compound  space group  functional  result  observed
SrZnCo(PO4)2  P-1, no. 2  r2SCAN+U shifted to the HSE06 gap  refractive index at 589 nm in a direction 21° from the b axis 1.70; refractive index at 589 nm at 18° to the c axis 1.72; refractive index for 589 nm light polarised at an angle of 37° to the a-axis 1.74  -
LaO(OH)  P2_1/m, no. 11  r2SCAN shifted to the HSE06 gap  589 nm index of refraction with vibration direction nearly normal to (001) 1.86; b-axis refractive index at 589 nm 1.90; refractive index for 589 nm light polarised at an angle of 3° to the a-axis 1.91  refractive index 1.798 (at 589 nm)
CICl2F3  Cmce, no. 64  r2SCAN+rVV10 shifted to the HSE06 gap  a-axis refractive index at 589 nm 1.59; b-axis refractive index at 589 nm 2.39; nc(589 nm) 1.91  -
Li2Co3O6  Cc, no. 9  r2SCAN+U shifted to the HSE06 gap  n(589 nm, E ⊥ ab) 2.32; b-axis refractive index at 589 nm 2.74; a-axis refractive index at 589 nm 2.76  -
RbSm2CuSe4  Cmcm, no. 63  r2SCAN+rVV10 shifted to the HSE06 gap  a-axis refractive index at 589 nm 2.76; b-axis refractive index at 589 nm 2.63; nc(589 nm) 2.83  -
SrMn(PO4)2  P-1  r2SCAN+U shifted to the HSE06 gap  refractive index for 589 nm light polarised at an angle of 46° to the a-axis 1.89; refractive index at 589 nm in a direction 41° from the b axis 2.10; refractive index at 589 nm at 53° to the c axis 2.16  -
C14H14CoO7  C2/c, no. 15  r2SCAN+rVV10 shifted to the HSE06 gap  index of refraction at 589 nm approximately perpendicular to the bc-plane 1.53; refractive index at 589 nm at 5° to the c axis 1.77; b-axis refractive index at 589 nm 1.96  -
RbAuC2  P4/mmm, no. 123  r2SCAN shifted to the HSE06 gap  refractive index at 589 nm (E ⊥ c) 1.75; nc(589 nm) 2.65  -
SrSiTeO6  P-31c  r2SCAN shifted to the HSE06 gap  refractive index at 589 nm (E ⊥ c) 1.80; nc(589 nm) 1.74  -
Sn2Se3S  Pm, no. 6  r2SCAN+rVV10 shifted to the HSE06 gap  b-axis refractive index at 589 nm 3.47; 589 nm index of refraction with vibration direction nearly normal to (001) 3.52; refractive index for 589 nm light polarised at an angle of 5° to the a-axis 3.68  -
Sr3ScAs3  Cmce, no. 64  r2SCAN+rVV10 shifted to the HSE06 gap  a-axis refractive index at 589 nm 3.40; b-axis refractive index at 589 nm 3.19; nc(589 nm) 3.13  -
Ag2In2Te3S  C2, no. 5  r2SCAN+rVV10 shifted to the HSE06 gap  index of refraction at 589 nm approximately perpendicular to the bc-plane 3.30; b-axis refractive index at 589 nm 3.34; refractive index at 589 nm at 6° to the c axis 3.36  -
Tl3Y2ScTe6  C2/m  r2SCAN+rVV10 shifted to the HSE06 gap  b-axis refractive index at 589 nm 3.54; a-axis refractive index at 589 nm 3.54; n(589 nm, E ⊥ ab) 3.62  -
BiGaAl2O6  C2/c, no. 15  r2SCAN shifted to the HSE06 gap + spin-orbit coupling  refractive index for 589 nm light polarised at an angle of 10° to the a-axis 1.99; b-axis refractive index at 589 nm 2.05; refractive index at 589 nm at 16° to the c axis 2.09  -
Cs2ZnPdCl6  I4/mmm, no. 139  r2SCAN+rVV10 shifted to the HSE06 gap  refractive index at 589 nm (E ⊥ c) 2.10; nc(589 nm) 2.03  -
LaCrPoO6  P-31c, no. 163  r2SCAN shifted to the HSE06 gap  refractive index at 589 nm (E ⊥ c) 3.31; nc(589 nm) 2.16  -
Sr4MgSi2N6  Fddd, no. 70  r2SCAN shifted to the HSE06 gap  a-axis refractive index at 589 nm 2.21; b-axis refractive index at 589 nm 2.22; nc(589 nm) 2.24  -
PuIClF  R3m, no. 160  r2SCAN+rVV10 shifted to the HSE06 gap  refractive index at 589 nm (E ⊥ c) 2.02; nc(589 nm) 2.01  -
UOBr3  P4_2/mnm, no. 136  r2SCAN+rVV10 shifted to the HSE06 gap  refractive index at 589 nm (E ⊥ c) 2.21; nc(589 nm) 1.99  -
AcAg2BS4  I222  r2SCAN shifted to the HSE06 gap  a-axis refractive index at 589 nm 2.82; b-axis refractive index at 589 nm 2.83; nc(589 nm) 2.66  -
Na3Cd2UO6  C2/m, no. 12  r2SCAN+U shifted to the HSE06 gap  589 nm index of refraction with vibration direction nearly normal to (001) 1.91; b-axis refractive index at 589 nm 1.99; refractive index for 589 nm light polarised at an angle of 3° to the a-axis 1.99  -
Fe4O5F3  P1, no. 1  r2SCAN+U shifted to the HSE06 gap  refractive index at 589 nm at 31° to the c axis 2.07; refractive index for 589 nm light polarised at an angle of 42° to the a-axis 2.71; refractive index at 589 nm in a direction 28° from the b axis 2.57  -
C22H38O6  P1  r2SCAN+rVV10 shifted to the HSE06 gap  refractive index at 589 nm in a direction 30° from the b axis 1.58; refractive index for 589 nm light polarised at an angle of 49° to the a-axis 1.60; refractive index at 589 nm at 32° to the c axis 1.67  -
La3AmZr4O14  R-3m, no. 166  r2SCAN shifted to the HSE06 gap  refractive index at 589 nm (E ⊥ c) 1.98; nc(589 nm) 1.99  -